Relaxed structures from a DFT study of these cases:
- a Ge dangling bond (backed by three Ge) with B in place of the Ge near the interface of Al2O3 on Ge(001)
- a Ge dangling bond (backed by three Ge) near the interface of Al2O3 on Ge(001)

They can include metastable forms and reference structures, such as a clean host or a free molecule. Learned potentials proposed many of the starting structures, and made any amorphous part.

A periodic cell (Al52BGe95H3O90), relaxed in HSE06:
241
Lattice="11.3521 0 0 0 11.3521 0 0.9681 0.4424 29.8057" pbc="T T T"
O 8.541 8.758 0.092
Ge 4.41 4.235 0.489
Ge 5.033 10.53 0.451
Ge 2.045 2.012 0.551
Ge 7.471 1.407 0.676
Ge 7.555 7.406 0.805
Ge 1.038 6.474 0.872
Ge 9.895 9.705 0.876
B 10.877 5.021 1.266
Ge 3.352 0.319 1.901
Ge 5.994 2.932 1.914
Ge 0.281 3.202 1.897
Ge 9.048 5.749 1.943
Ge 3.115 5.764 1.952
Ge 5.914 8.767 2.006
Ge 0.27 8.47 2.075
Ge 8.817 0.091 2.182
Ge 1.774 10.124 3.219
Ge 7.436 4.42 3.291
Ge 4.51 7.256 3.338
Ge 10.33 1.619 3.352
Ge 4.657 1.597 3.497
Ge 1.815 4.355 3.499
Ge 7.391 10.018 3.542
Ge 10.232 7.202 3.607
Ge 0.387 0.164 4.749
Ge 6.007 5.85 4.736
Ge 8.831 2.986 4.768
Ge 3.118 8.693 4.759
Ge 6.011 0.135 4.902
Ge 3.192 2.942 4.915
Ge 0.361 5.769 4.902
Ge 8.8 8.626 4.959
Ge 4.616 4.434 6.23
Ge 4.549 10.061 6.241
Ge 10.29 10.108 6.222
Ge 1.754 1.522 6.289
Ge 7.449 1.573 6.263
Ge 10.243 4.366 6.253
Ge 7.369 7.197 6.301
Ge 1.742 7.266 6.254
Ge 8.87 0.151 7.672
Ge 0.305 2.957 7.672
Ge 6.008 2.995 7.664
Ge 3.18 5.837 7.653
Ge 8.835 5.788 7.676
Ge 0.308 8.666 7.668
Ge 5.961 8.657 7.677
Ge 3.169 11.46 7.694
Ge 4.589 1.556 9.096
Ge 10.261 1.561 9.118
Ge 1.738 4.402 9.073
Ge 7.434 4.38 9.099
Ge 4.563 7.245 9.099
Ge 10.235 7.231 9.102
Ge 1.73 10.063 9.087
Ge 7.413 10.077 9.082
Ge 6.033 0.166 10.534
Ge 3.115 2.94 10.504
Ge 8.825 2.961 10.532
Ge 6.013 5.827 10.463
Ge 11.676 5.817 10.526
Ge 3.119 8.642 10.498
Ge 8.805 8.648 10.526
Ge 0.345 11.496 10.497
Ge 4.582 4.397 11.815
Ge 10.276 4.348 11.941
Ge 4.532 10.082 11.866
Ge 10.248 10.117 11.878
Ge 1.706 1.527 12.001
Ge 7.455 1.564 12.017
Ge 7.37 7.214 11.955
Ge 1.714 7.272 11.972
Ge 5.948 3.044 13.308
Ge 3.189 5.776 13.251
Ge 8.847 5.778 13.322
Ge 5.883 8.668 13.3
Ge 11.637 8.77 13.351
Ge 3.158 11.434 13.386
Ge 8.973 11.517 13.412
Ge 11.566 2.863 13.454
Ge 1.81 4.316 14.636
Ge 7.371 10.097 14.592
Ge 4.654 1.502 14.725
Ge 10.198 7.316 14.686
Ge 7.459 4.332 14.777
Ge 4.48 7.21 14.752
Ge 1.657 10.158 14.915
Ge 10.131 1.631 15.152
Ge 11.779 5.894 15.829
Ge 6.462 0.501 15.967
Ge 6.265 6.065 15.996
Ge 8.553 8.58 16.034
Ge 3.103 2.792 16.109
Ge 2.782 8.359 16.157
Ge 7.922 2.489 16.38
Ge 0.575 0.44 16.562
O 7.457 7.253 16.669
O 1.508 7.063 16.822
H 11.055 5.212 17.006
O 1.763 1.912 17.084
O 6.368 3.142 17.378
O 9.086 9.499 17.386
H 5.964 11.507 17.358
O 3.591 9.118 17.466
O 3.574 3.546 17.647
O 5.784 5.848 17.721
O 8.694 2.333 18.053
O 11.71 10.986 18.069
O 6.468 9.152 18.211
Al 5.242 4.224 18.401
Al 1.831 3.148 18.574
Al 0.98 6.751 18.586
Al 6.591 7.351 18.553
Al 4.775 9.173 18.697
O 1.678 5.086 18.804
Al 7.034 2.398 18.974
O 11.398 3.058 18.98
Al 8.343 9.363 18.994
O 5.783 1.242 19.199
O 1.25 8.319 19.181
O 10.739 6.2 19.327
O 8.132 7.57 19.391
Al 11.688 9.775 19.375
Al 9.852 2.221 19.538
O 5.049 7.674 19.58
O 6.579 3.928 19.738
O 4.351 4.776 19.826
O 10.056 9.155 19.834
O 4.443 10.385 19.935
Al 11.184 4.573 20.029
O 7.701 10.644 20.057
O 2.479 3.008 20.226
Al 6.017 11.276 20.221
O 8.099 1.878 20.339
Al 2.694 4.922 20.331
Al 9.776 7.428 20.33
O 10.255 0.696 20.555
O 9.747 3.735 20.674
O 1.347 10.689 20.693
Al 5.6 4.42 21.14
O 2.937 6.57 21.087
Al 3.084 10.469 21.096
O 1.046 4.957 21.274
Al 4.51 7.492 21.269
Al 8.54 11.66 21.347
Al 8.381 3.115 21.598
Al 11.611 0.434 21.651
O 5.634 6.119 21.699
O 11.146 7.359 21.718
O 8.756 6.974 21.82
Al 2.705 2.389 21.877
Al 1.376 6.598 21.927
O 3.43 0.649 22.018
O 3.496 8.984 22.016
O 6.239 11.508 21.995
O 4.54 3.3 22.068
O 6.22 8.5 22.117
O 0.952 1.889 22.323
O 7.237 4.208 22.333
Al 7.053 6.97 22.285
O 8.793 1.669 22.566
O 8.481 10.333 22.674
Al 4.885 0.591 23.065
Al 10.019 7.094 23.056
Al 6.74 9.862 23.107
O 11.262 10.881 23.154
O 2.552 3.246 23.503
O 1.682 6.684 23.59
Al 4.273 3.451 23.817
Al 3.836 9.057 23.775
O 5.091 10.369 23.871
O 7.366 6.428 23.952
Al 9.745 10.243 23.959
Al 0.873 2.688 24.051
Al 7.08 4.577 24.096
O 10.357 5.778 24.233
O 9.994 8.453 24.17
O 4.8 1.818 24.316
Al 8.846 1.828 24.28
O 10.276 2.886 24.417
O 4.397 7.587 24.415
O 5.27 4.765 24.539
O 7.351 2.753 24.552
Al 1.031 10.902 24.564
Al 12.099 5.914 24.733
O 2.57 10.006 24.661
O 7.105 9.102 24.832
O 1.301 1.226 25.045
O 9.012 11.556 24.98
O 0.842 4.231 25.195
Al 9.908 4.385 25.387
Al 7.597 7.451 25.373
Al 4.85 6.326 25.467
O 11.202 10.059 25.586
O 8.13 4.697 25.66
Al 10.688 8.253 25.929
Al 5.154 1.457 26.058
O 11.985 6.978 26.143
O 6.554 11.714 26.161
Al 7.287 3.22 26.308
Al 6.38 9.963 26.258
O 9.01 7.633 26.393
Al 3.216 10.139 26.389
O 3.693 0.584 26.479
O 6.302 6.87 26.483
Al 2.086 1.444 26.74
O 2.719 3.104 26.699
Al 8.371 11.656 26.709
O 5.66 2.949 26.819
O 3.704 5.876 26.75
O 8.497 2.122 26.876
Al 12.204 3.834 26.977
O 10.403 4.038 27.045
O 2.706 8.504 27.018
O 4.844 9.589 26.954
O 1.669 10.982 27.232
Al 2.07 6.834 27.308
O 7.877 9.953 27.31
Al 11.24 10.564 27.437
O 11.896 2.15 27.473
O 10.671 8.9 27.643
O 9.949 11.722 27.574
Al 3.37 4.37 27.659
Al 10.104 2.259 27.752
O 1.687 5.087 27.911
Al 8.944 8.664 27.913
Al 6.365 6.827 28.291
Al 3.813 8.596 28.475
O 6.271 5.2 28.91
O 7.977 7.484 28.901
H 5.549 10.454 28.917
O 2.438 7.308 29.026
Al 2.111 11.063 29
O 2.54 1.389 29.065
O 5.179 7.751 29.075
O 11.754 10.777 29.296
O 9.572 2.587 29.41
O 3.943 3.799 29.379
O 3.267 9.936 29.463
O 7.303 0.721 29.698

A periodic cell (Al52BGe95H3O90, charge -1, net moment 1 μB), relaxed in HSE06:
241
Lattice="11.3521 0 0 0 11.3521 0 0.9681 0.4424 29.8057" pbc="T T T"
O 8.526 8.739 0.083
Ge 2.001 2.007 0.541
Ge 4.381 4.243 0.495
Ge 5.018 10.533 0.456
Ge 7.446 1.411 0.675
Ge 7.535 7.378 0.817
Ge 0.959 6.423 0.893
Ge 9.873 9.697 0.882
B 10.836 5.015 1.247
Ge 3.335 0.323 1.888
Ge 5.977 2.942 1.914
Ge 0.243 3.235 1.876
Ge 9.067 5.74 1.95
Ge 3.069 5.758 1.96
Ge 5.899 8.769 1.992
Ge 0.243 8.458 2.075
Ge 8.795 0.094 2.177
Ge 1.758 10.117 3.208
Ge 10.325 1.624 3.333
Ge 7.431 4.433 3.285
Ge 4.489 7.254 3.324
Ge 4.647 1.592 3.494
Ge 1.795 4.305 3.487
Ge 7.366 10.024 3.542
Ge 10.178 7.211 3.601
Ge 0.379 0.17 4.737
Ge 5.998 5.859 4.727
Ge 8.822 2.987 4.757
Ge 3.1 8.688 4.752
Ge 5.998 0.139 4.904
Ge 3.205 2.949 4.914
Ge 0.339 5.761 4.85
Ge 8.791 8.659 4.961
Ge 4.62 4.439 6.232
Ge 10.238 4.373 6.235
Ge 1.716 7.25 6.229
Ge 4.534 10.059 6.234
Ge 10.281 10.128 6.225
Ge 1.755 1.529 6.277
Ge 7.441 1.579 6.259
Ge 7.362 7.213 6.291
Ge 3.167 5.841 7.64
Ge 8.863 0.165 7.675
Ge 0.299 2.964 7.657
Ge 6.008 3.002 7.665
Ge 8.828 5.794 7.66
Ge 0.299 8.665 7.653
Ge 5.95 8.661 7.672
Ge 3.158 11.462 7.688
Ge 4.582 1.559 9.089
Ge 10.258 1.574 9.114
Ge 1.731 4.405 9.066
Ge 7.435 4.388 9.095
Ge 4.55 7.249 9.091
Ge 10.227 7.234 9.093
Ge 1.72 10.062 9.079
Ge 7.406 10.082 9.076
Ge 6.027 0.17 10.529
Ge 3.109 2.944 10.499
Ge 8.825 2.972 10.532
Ge 6.006 5.833 10.454
Ge 11.671 5.822 10.52
Ge 3.112 8.645 10.495
Ge 8.8 8.652 10.519
Ge 11.691 11.501 10.489
Ge 4.577 4.402 11.81
Ge 10.273 4.355 11.942
Ge 7.365 7.218 11.95
Ge 4.527 10.086 11.863
Ge 10.245 10.121 11.873
Ge 1.701 1.53 11.997
Ge 7.452 1.569 12.011
Ge 1.709 7.276 11.97
Ge 3.187 5.78 13.249
Ge 5.946 3.05 13.303
Ge 8.843 5.783 13.322
Ge 5.881 8.672 13.297
Ge 11.634 8.776 13.35
Ge 3.155 11.439 13.384
Ge 8.969 11.52 13.408
Ge 11.564 2.868 13.454
Ge 1.811 4.318 14.638
Ge 7.369 10.1 14.59
Ge 4.655 1.507 14.722
Ge 10.197 7.32 14.686
Ge 7.458 4.332 14.777
Ge 4.482 7.212 14.751
Ge 1.659 10.161 14.915
Ge 10.133 1.629 15.151
Ge 11.779 5.899 15.829
Ge 6.465 0.508 15.965
Ge 6.266 6.066 15.997
Ge 8.554 8.584 16.034
Ge 3.106 2.796 16.111
Ge 2.787 8.362 16.158
Ge 7.937 2.488 16.38
Ge 0.58 0.439 16.565
O 7.458 7.256 16.672
O 1.511 7.066 16.824
H 11.058 5.22 17.01
O 1.769 1.914 17.09
O 6.38 3.145 17.382
O 9.09 9.501 17.387
H 5.964 11.501 17.351
O 3.594 9.116 17.473
O 3.582 3.546 17.651
O 5.787 5.85 17.725
O 8.706 2.333 18.059
O 11.718 10.985 18.074
O 6.473 9.154 18.217
Al 5.252 4.223 18.405
Al 1.841 3.148 18.579
Al 0.987 6.75 18.587
Al 6.597 7.353 18.555
Al 4.78 9.173 18.702
O 1.689 5.086 18.808
Al 7.047 2.401 18.977
O 11.408 3.058 18.988
Al 8.353 9.364 18.996
O 5.794 1.246 19.202
O 1.258 8.317 19.185
O 10.747 6.197 19.33
O 8.141 7.57 19.39
Al 11.698 9.775 19.38
Al 9.861 2.219 19.548
O 5.055 7.675 19.586
O 6.588 3.931 19.739
O 4.361 4.773 19.831
O 10.066 9.154 19.834
O 4.453 10.388 19.939
Al 11.193 4.572 20.036
O 7.713 10.646 20.056
O 2.489 3.008 20.231
Al 6.029 11.278 20.221
O 8.109 1.881 20.346
Al 2.705 4.923 20.335
Al 9.786 7.428 20.333
O 10.265 0.696 20.564
O 9.759 3.733 20.685
O 1.358 10.689 20.697
Al 5.613 4.419 21.145
O 2.948 6.57 21.093
Al 3.095 10.47 21.103
O 1.057 4.958 21.276
Al 4.522 7.495 21.28
Al 8.543 11.659 21.358
Al 8.395 3.112 21.611
Al 11.622 0.433 21.662
O 5.645 6.119 21.7
O 11.155 7.358 21.719
O 8.767 6.972 21.818
Al 2.717 2.389 21.884
Al 1.386 6.599 21.932
O 3.446 0.65 22.018
O 3.505 8.986 22.022
O 6.26 11.516 21.992
O 4.554 3.298 22.075
O 6.234 8.499 22.111
O 0.967 1.887 22.329
O 7.248 4.213 22.33
Al 7.065 6.968 22.287
O 8.801 1.666 22.576
O 8.497 10.326 22.674
Al 4.904 0.592 23.065
Al 10.028 7.091 23.06
Al 6.756 9.854 23.112
O 11.281 10.878 23.163
O 2.565 3.245 23.506
O 1.688 6.681 23.593
Al 4.285 3.447 23.827
Al 3.847 9.06 23.786
O 5.106 10.367 23.856
O 7.38 6.429 23.952
Al 9.763 10.239 23.968
Al 0.889 2.683 24.065
Al 7.088 4.581 24.096
O 10.365 5.772 24.229
O 10.003 8.448 24.171
O 4.808 1.811 24.32
Al 8.853 1.827 24.295
O 10.285 2.884 24.414
O 4.407 7.576 24.397
O 7.354 2.759 24.539
O 5.28 4.767 24.539
Al 1.045 10.903 24.585
Al 12.106 5.914 24.741
O 2.581 9.999 24.674
O 7.119 9.097 24.826
O 9.019 11.549 24.976
O 1.314 1.227 25.061
O 0.85 4.229 25.193
Al 9.915 4.382 25.385
Al 7.607 7.447 25.382
Al 4.854 6.33 25.472
O 11.2 10.059 25.586
O 8.136 4.697 25.656
Al 10.688 8.252 25.94
Al 5.16 1.446 26.066
O 11.987 6.981 26.143
O 6.569 11.712 26.152
Al 7.293 3.217 26.3
Al 6.395 9.96 26.255
O 9.017 7.632 26.401
Al 3.23 10.127 26.41
O 3.701 0.577 26.489
O 6.307 6.867 26.48
O 2.728 3.103 26.699
Al 8.381 11.65 26.707
Al 2.102 1.442 26.782
O 8.518 2.12 26.833
O 5.672 2.939 26.814
O 3.712 5.877 26.751
O 4.857 9.579 26.909
Al 12.208 3.831 26.978
O 10.408 4.037 27.039
O 2.705 8.498 27.044
O 1.669 10.971 27.237
Al 2.062 6.827 27.326
O 7.891 9.95 27.304
Al 11.241 10.563 27.449
O 11.897 2.152 27.481
O 10.676 8.9 27.647
O 9.953 11.724 27.574
Al 3.371 4.372 27.665
Al 10.105 2.261 27.753
O 1.691 5.088 27.888
Al 8.949 8.662 27.94
Al 6.353 6.83 28.295
Al 3.757 8.554 28.539
O 6.242 5.203 28.907
O 7.958 7.482 28.895
H 5.531 10.45 28.924
O 2.554 1.378 29.023
Al 2.1 11.057 29.01
O 2.425 7.286 29.051
O 5.17 7.758 29.077
O 11.742 10.782 29.303
O 9.534 2.585 29.392
O 3.933 3.794 29.373
O 3.251 9.932 29.482
O 7.285 0.723 29.686

A periodic cell (Al52BGe95H3O90, charge -2), relaxed in HSE06:
241
Lattice="11.3521 0 0 0 11.3521 0 0.9681 0.4424 29.8057" pbc="T T T"
O 8.506 8.731 0.073
Ge 5.009 10.533 0.446
Ge 4.359 4.252 0.493
Ge 2.003 2.029 0.552
Ge 7.421 1.406 0.662
Ge 7.502 7.369 0.822
Ge 9.845 9.686 0.89
Ge 0.886 6.379 0.957
B 10.798 4.995 1.347
Ge 3.319 0.294 1.873
Ge 5.953 2.934 1.903
Ge 0.187 3.226 1.89
Ge 3.029 5.734 1.978
Ge 9.043 5.706 1.966
Ge 5.86 8.774 1.98
Ge 0.199 8.441 2.098
Ge 8.759 0.086 2.172
Ge 1.741 10.095 3.207
Ge 10.294 1.604 3.338
Ge 7.4 4.417 3.287
Ge 4.458 7.248 3.318
Ge 4.631 1.568 3.482
Ge 1.754 4.273 3.5
Ge 7.32 10.028 3.543
Ge 10.13 7.192 3.616
Ge 0.363 0.155 4.734
Ge 5.971 5.854 4.722
Ge 8.799 2.976 4.756
Ge 0.31 5.752 4.835
Ge 3.074 8.675 4.755
Ge 5.974 0.141 4.908
Ge 3.203 2.93 4.901
Ge 8.753 8.673 4.951
Ge 4.6 4.428 6.229
Ge 10.22 4.366 6.228
Ge 1.692 7.234 6.23
Ge 4.511 10.053 6.23
Ge 10.258 10.12 6.223
Ge 1.742 1.52 6.269
Ge 7.423 1.575 6.264
Ge 7.34 7.212 6.285
Ge 0.286 2.958 7.648
Ge 3.147 5.826 7.636
Ge 0.277 8.656 7.648
Ge 8.85 0.16 7.674
Ge 5.989 3.001 7.665
Ge 8.811 5.792 7.652
Ge 5.93 8.655 7.668
Ge 3.138 11.454 7.687
Ge 4.565 1.554 9.086
Ge 10.246 1.569 9.11
Ge 1.715 4.397 9.065
Ge 7.42 4.388 9.092
Ge 4.532 7.239 9.086
Ge 10.212 7.227 9.092
Ge 1.699 10.054 9.077
Ge 7.391 10.076 9.072
Ge 6.013 0.166 10.523
Ge 3.095 2.939 10.496
Ge 8.814 2.97 10.525
Ge 5.995 5.833 10.453
Ge 11.657 5.816 10.516
Ge 3.095 8.638 10.49
Ge 8.788 8.648 10.514
Ge 11.68 11.5 10.49
Ge 4.567 4.397 11.805
Ge 10.261 4.349 11.941
Ge 7.356 7.219 11.949
Ge 4.514 10.079 11.857
Ge 10.235 10.117 11.872
Ge 1.694 1.528 12
Ge 7.442 1.566 12.006
Ge 1.698 7.269 11.969
Ge 3.18 5.775 13.247
Ge 5.941 3.052 13.3
Ge 8.832 5.782 13.316
Ge 5.87 8.669 13.294
Ge 11.629 8.776 13.35
Ge 3.148 11.435 13.382
Ge 8.958 11.516 13.406
Ge 11.556 2.865 13.455
Ge 1.802 4.317 14.641
Ge 7.354 10.099 14.592
Ge 4.651 1.506 14.716
Ge 4.479 7.205 14.75
Ge 10.188 7.318 14.68
Ge 7.459 4.328 14.778
Ge 1.659 10.158 14.917
Ge 10.136 1.616 15.151
Ge 11.77 5.899 15.83
Ge 6.457 0.511 15.965
Ge 6.267 6.063 15.998
Ge 8.55 8.584 16.027
Ge 3.107 2.798 16.108
Ge 2.79 8.359 16.157
Ge 7.956 2.477 16.371
Ge 0.587 0.435 16.569
O 7.457 7.256 16.678
O 1.504 7.066 16.827
H 11.053 5.217 17.012
O 1.777 1.912 17.097
H 5.945 11.494 17.343
O 6.392 3.15 17.383
O 9.097 9.496 17.382
O 3.6 9.107 17.476
O 3.589 3.545 17.652
O 5.789 5.852 17.729
O 8.722 2.337 18.059
O 11.729 10.984 18.082
O 6.48 9.155 18.222
Al 5.263 4.222 18.404
Al 1.857 3.148 18.581
Al 0.996 6.752 18.586
Al 6.604 7.353 18.555
Al 4.786 9.17 18.704
O 1.7 5.09 18.813
Al 7.064 2.41 18.971
O 11.424 3.061 18.989
Al 8.365 9.363 18.991
O 5.811 1.255 19.197
O 1.272 8.315 19.195
O 10.757 6.199 19.329
O 8.151 7.571 19.391
Al 11.714 9.776 19.385
Al 9.877 2.223 19.546
O 5.063 7.675 19.591
O 6.603 3.937 19.739
O 4.373 4.769 19.834
O 10.079 9.153 19.83
O 4.468 10.392 19.938
Al 11.21 4.576 20.035
O 7.733 10.653 20.044
O 2.502 3.011 20.235
Al 6.048 11.282 20.206
O 8.126 1.889 20.344
Al 2.718 4.928 20.338
Al 9.799 7.429 20.332
O 10.284 0.702 20.566
O 9.775 3.739 20.683
O 1.376 10.69 20.701
Al 5.629 4.42 21.146
O 2.965 6.573 21.099
Al 3.115 10.472 21.11
O 1.071 4.964 21.278
Al 4.538 7.502 21.292
Al 8.555 0.318 21.354
Al 8.412 3.118 21.611
Al 11.639 0.435 21.667
O 5.659 6.12 21.7
O 11.171 7.364 21.715
O 8.786 6.972 21.818
Al 2.736 2.39 21.887
Al 1.401 6.605 21.933
O 3.472 0.656 22.014
O 3.525 8.994 22.032
O 6.298 11.537 21.972
O 4.578 3.292 22.08
O 6.261 8.5 22.085
O 0.988 1.888 22.333
O 7.266 4.223 22.323
Al 7.082 6.966 22.282
O 8.82 1.674 22.576
O 8.529 10.331 22.655
Al 4.939 0.605 23.051
Al 10.048 7.095 23.06
Al 6.79 9.852 23.084
O 11.31 10.879 23.168
O 2.584 3.249 23.505
O 1.693 6.688 23.594
Al 4.304 3.444 23.834
Al 3.881 9.075 23.804
O 5.147 10.373 23.819
O 7.396 6.43 23.946
Al 9.786 10.241 23.961
Al 0.91 2.684 24.073
Al 7.099 4.587 24.091
O 10.379 5.778 24.231
O 10.03 8.453 24.168
O 4.819 1.805 24.324
Al 8.87 1.835 24.297
O 10.304 2.891 24.41
O 4.423 7.558 24.351
O 7.366 2.769 24.521
O 5.293 4.769 24.539
Al 1.069 10.905 24.601
Al 12.119 5.921 24.746
O 2.604 9.998 24.692
O 7.176 9.095 24.778
O 9.044 11.552 24.963
O 1.336 1.23 25.071
O 0.867 4.235 25.189
Al 9.925 4.386 25.382
Al 7.622 7.445 25.38
Al 4.86 6.343 25.466
O 8.148 4.701 25.649
O 11.218 10.063 25.593
Al 10.696 8.262 25.945
Al 5.174 1.44 26.074
O 12.004 6.998 26.142
O 6.608 11.738 26.123
Al 6.444 9.982 26.183
Al 7.306 3.218 26.285
O 9.03 7.632 26.399
Al 3.262 10.12 26.432
O 3.718 0.582 26.525
O 6.31 6.875 26.468
O 2.738 3.108 26.691
O 3.712 5.893 26.743
O 4.898 9.573 26.715
Al 8.407 11.659 26.696
Al 2.121 1.445 26.814
O 8.551 2.13 26.791
O 5.692 2.938 26.808
Al 12.22 3.833 26.973
O 10.422 4.049 27.034
O 2.718 8.511 27.12
Al 2.057 6.828 27.34
O 7.915 9.959 27.267
O 1.678 10.974 27.257
O 11.904 2.16 27.482
Al 11.25 10.566 27.462
O 10.679 8.905 27.65
O 9.967 11.734 27.572
Al 3.38 4.381 27.656
Al 10.115 2.271 27.753
O 1.698 5.092 27.875
Al 8.949 8.669 27.948
Al 6.314 6.869 28.289
Al 3.626 8.503 28.689
O 6.214 5.245 28.912
O 7.916 7.513 28.881
H 5.521 10.431 28.918
O 2.55 1.395 29.02
Al 2.083 11.079 29.038
O 2.344 7.258 29.098
O 5.12 7.788 29.066
O 3.939 3.808 29.341
O 11.726 10.788 29.318
O 9.504 2.588 29.374
O 3.211 9.944 29.55
O 7.273 0.72 29.65
